{"formula": "a-Si2N2O (1.7 NH2 nm⁻², 3.4 OH nm⁻², 3.4 NH nm⁻²)", "case": "etch step (*NH)(*O)Si(OH)2 + H2O(g) + H2O(g) → (*NH)Si(OH)3 + *OH + H2O(g) (H2O breaking the Si-O back bond, with a second H2O as the proton's relay; once the site has reacted with 1 H2O), at the Si that starts bonded to O at 1.62, O at 1.63, O at 1.66 and N at 1.71 Å, whose 1.66 Å bond breaks, 1.18 nm² cell", "xc": "HSE06-D3(BJ)//r²SCAN+rVV10", "remark": "not checked against measurements; a better way to the gas may need less; its edge-sharing tetrahedra may be unusually reactive; one patch of a glass that a learned potential made; one site of one small amorphous model; the surface is metastable, as it has a lower form", "desorption energy E_des of the volatile product [eV]": 0.60}
{"formula": "Ru on B's site in free-standing monolayer h-BN", "xc": "r²SCAN+rVV10 + SOC", "remark": "such values missed their lab check", "(+1/0) CTL above the VBM [eV]": 0.22, "Fermi-level position of the +1/0 charge-state transition, with the vacuum level as zero [eV]": -5.82, "(0/-1) CTL above the VBM [eV]": 3.57, "Fermi-level position of the 0/-1 charge-state transition, with the vacuum level as zero [eV]": -2.47}
{"formula": "a-InZnO (In:Zn = 1:1)", "case": "O atom (bonded to 2 In and 2 Zn; 3.53 Å from the defect) at an O vacancy (charge +2; the missing O was bonded to 1 In and 2 Zn; nearest metals Zn at 2.0 Å, In at 2.1 Å, Zn at 2.4 Å, Zn at 3.4 Å and Zn at 3.4 Å)", "xc": "LAK on r²SCAN geometries", "remark": "such values missed their lab check; a learned potential made the glass; includes a lasting rearrangement of the glass", "¹⁷O NMR quadrupolar coupling parameter C_Q [MHz]": -3.08}
{"formula": "MeOH adsorbed on hydroxylated monoclinic ZrO2(-111), with 2.3 terminal OH, 2.3 bridging OH and 2.3 H2O per nm²", "case": "coverage 0.75 per nm², intact", "xc": "r²SCAN+rVV10", "length of the shortest adsorbate-to-surface O-Zr bond [angstrom]": 2.33, "largest change in O–H bond distance upon adsorption [angstrom]": 0.014, "largest change in C–O bond distance upon adsorption [angstrom]": 0.013, "largest change in C–H bond distance upon adsorption [angstrom]": -0.005}
{"formula": "clean Ir(111) surface", "case": "band of the in-plane vibration of H bonded to three Ir (the higher in wavenumber of 2 such; one mode per cell) at the reacting site before the step NMe2* + H* → HNMe2 (earlier: HNMe2 dissociates at a bond to H), 1.0 nm² cell", "xc": "rev-vdW-DF2", "remark": "not checked against measurements", "IR intensity per cell with the field normal to the surface [km/mol]": 0.3}
{"formula": "an intermediate of the gas-phase ligand exchange Ir(Me-amd)(CO)2 + SiH3N(CH3)2 → Ir(N(CH3)2)(CO)2 + SiH3N(C(CH3)(NCH3))(CH3)", "case": "singlet, with both the old and the new bonds; Me-amd: N,N'-dimethylacetamidinate", "xc": "ωB97X-D3(BJ)", "Ir-N internuclear distance for the bond broken in going from reactants to products [angstrom]": 2.09, "MBO of the Ir–N bond that breaks in the reaction": 0.45, "Si-N internuclear distance for the bond broken in going from reactants to products [angstrom]": 2.00, "MBO of the Si–N bond that breaks in the reaction": 0.62, "Ir-N bond distance (bond that forms during the reaction) [angstrom]": 2.11, "Mayer bond order of the Ir–N bond formed in the reaction": 0.44}
{"formula": "near-interface Ga dangling bond (N3 backbonds) + OH, SiO2 on polar GaN", "case": "0.7 Å into the GaN from interface 1, the Ga face, (0001), of GaN against SiO2", "xc": "r²SCAN", "remark": "one site in one model; the site was built around H, so may be tight; a lower structure may be missing; the passivant also bonds to other atoms; its depth differs with its charge; not checked against measurements", "Eb (positive = bound) vs. free OH radical, EF = E_VBM of GaN [eV]": 2.35, "binding energy relative to an isolated OH radical (positive if bound), EF at the middle of the GaN gap [eV]": 3.53}
{"formula": "wurtzite GaN", "sg": "P63mc", "case": "interstitial Cl, charge +1", "xc": "r²SCAN", "dNN(Cl–N) [angstrom]": 1.68, "k_stretch(Cl–N) for the nearest N [eV/Å²]": 20.5, "dNN(Cl–Ga) [angstrom]": 2.19, "k_stretch(Cl–Ga) for the nearest Ga [eV/Å²]": 10.6, "separation of chlorine from its 2nd nearest neighbouring gallium atom [angstrom]": 2.33, "Cl–Ga stretching force constant for the 2nd nearest Ga atom [eV/Å²]": 6.3}
{"formula": "Ga_Hf near the a-HfO2/a-InGaZn4O7 interface", "case": "1.2 Å into the amorphous HfO2 from interface 2, at a site bonded to 6 O", "xc": "HISS", "remark": "one site in one model; involves a charge at which the stack's own anions bond to each other; not converged with the cell's size; the same calculation in HSE06 missed its lab check", "thermodynamic transition level ε(+1/-1) relative to the valence band maximum of amorphous InGaZn4O7 [eV]": 1.65}
{"formula": "purple plague (AuAl2)", "sg": "Fm-3m", "case": "isolated 2.97 nm thick (110) slab, 14 atomic layers, 300 K, current along [1-10], by projection on atomic spheres", "xc": "r²SCAN", "G_surf/G_total (ballistic, surface states having over 75% of their weight within 5 Å of the surface) [%]": 13}
{"formula": "initially clean Mo(100) with 10.1 F atoms added per nm²", "case": "recoil ejection of Mo from the surface, kick along the outward normal to the Mo atom, which has 9 Mo-Mo and 2 Mo-F bonds to the surface and lies 1.43 Å below the highest atom, 0.79 nm² cell at 0 K, one trajectory after a recoil of 9.609 eV", "xc": "r²SCAN molecular dynamics", "upward displacement of the Mo atom at 13.73 fs [angstrom]": 0.58, "upward displacement of the Mo atom at 26.35 fs [angstrom]": 1.02, "upward displacement of the Mo atom at 43.23 fs [angstrom]": 1.54, "upward displacement of the Mo atom at 61.49 fs [angstrom]": 2.08, "upward displacement of the Mo atom at 77.41 fs [angstrom]": 2.52, "upward displacement of the Mo atom at 97.03 fs [angstrom]": 3.02}
{"formula": "InGaZnO4", "sg": "P2/m", "case": "Co on Ga's site, Ga and Zn ordered in rows, charge -1, spin 3/2, about Cs symmetry, nucleus: O with 1 Co at 2.02 Å and 3 In at 2.16 to 2.19 Å, 2.02 Å from the atom with the most spin", "xc": "HSE06", "isotropic part of the ¹⁷O hyperfine tensor [MHz]": -14.7, "¹⁷O dipolar hyperfine coupling T (A∥ = a_iso + 2T) [MHz]": -2.09, "¹⁷O nuclear quadrupole coupling e²Qq/h [MHz]": 0.56, "quadrupole asymmetry parameter": 0.77, "atomic spin population (Voronoi partitioning) [electrons]": 0.047, "atomic s spin population ρs (PAW sphere) [electrons]": 0.005}
{"formula": "w-aluminum nitride", "case": "(V_N + Mg_Al) complex, charge +1, spin 1/2, about Cs symmetry, nucleus: Al with 4 N at 1.84 to 1.90 Å, 3.16 Å from the atom with the most spin", "xc": "r²SCAN on HSE06 geometries", "remark": "the isotropic part lacks core polarization", "isotropic hyperfine parameter a for ²⁷Al [MHz]": 6.87, "²⁷Al anisotropic hyperfine constant b (A∥ = a + 2b) [MHz]": 0.29}
{"formula": "conversion of [Sb(H3SiO4)(OH)2] to [Sb(H3SiO4)2(OH)(H2O)] by uptake of one H4SiO4 molecule in water", "case": "ligand, in any protonation state: silicate", "xc": "ωB97M-V/SMD//B3LYP-D4 with 12 explicit outer waters plus a DLPNO-CCSD(T) correction found without them", "remark": "not checked against measurements, and ωB97M-V/SMD's mean absolute error on binding constants is 2.5 log units", "common logarithm of the reaction equilibrium constant at 25 °C": -0.4}
{"formula": "bare hex-La2O3(0001)", "case": "ordered monolayer of the carboxylic acid C19H38O2 (R-COOH → RCOO* + H*, R = octadecyl, H* on a surface anion)", "xc": "r²SCAN+rVV10 on rev-vdW-DF2 geometries", "remark": "this kind of calculation missed its lab check; at one density or more, includes a rearrangement of the surface", "most favourable monolayer density in terms of energy per molecule (of 2.99, 3.74 and 4.99) [molecules/nm²]": 3.74}
{"formula": "interstitial H near the Si2N2O/Si(001) interface", "case": "8.4 Å into the Si from interface 1, bonded to 2 Si at charge +1, bonded to 1 Si at charge -1", "xc": "r²SCAN", "remark": "one site in one model; shallow levels aren't counted", "preferred charge state for a Fermi level at the Si valence-band edge [e]": 1, "q at EF = E_CBM of Si [e]": -1}